[r2SCAN] FeCoZn in I4mm, tetragonal, (100) slab, 11.4 Å film: DOS within ~0.2 eV of EF = 0.363 states/eV per atom, spin polarization ratio near the Fermi energy = -14.11 %, maximum spin magnetic moment on a single atom = 3.087 μB